Computed values

## Sc3CoIn3Ge2 (space group P31m), Pb substituting for Ge, 1 in 6
hybrid DFT (HSE06) results
D(E) averaged from about 0.4 eV below to about 0.4 eV above E_F: 0.299 states/eV per atom